r²SCAN+rVV10 predicts that orthorhombic CdMg3Se4 (Pmn2_1) has a calculated Eg (direct) of 2.71 eV.
r²SCAN+rVV10 gives tetragonal NbO6Ti2 (P4_2/mnm) a transport spin polarization (negative if minority spins dominate) of 99 %, a square root of the Fermi-surface average of v_F² of 2.95 10⁵ m/s, a smallest principal value of the plasma frequency tensor of 2.54 eV, a ρ × λ of 22.3 10⁻¹⁶ Ω m², a ρ × λ (best axis) of 18.4 10⁻¹⁶ Ω m² and a ρλ along the worst axis of 25.0 10⁻¹⁶ Ω m².
DFT-r2SCAN gives tetragonal F8GdNaPd2 (I422) an average volume per atom of 13.5 A^3/atom.
DFT-r2SCAN gives orthorhombic Cu2S3Si (Cmc2_1) a magnetization M of 0.00 μB/atom.
r²SCANh predicts that rhombohedral Mg3MoO6 (R3) has a calculated E_gap of 3.68 eV.
perturbation theory (r²SCAN+U) predicts that orthorhombic CuLuO3 (Pnma) has an AMSET input high-frequency relative permittivity of 8.7.
a fit to the RPA's screening (on r²SCAN's bands) predicts that rhombohedral As4S10 (R3c) has a screening parameter of 1.12 Å⁻¹.
DFT-HSE06 predicts that tetragonal In2SnTe (I-42d) has a calculated Eg (direct) of 0.23 eV and a calculated electronic band gap Eg with SOC included of 0.00 eV.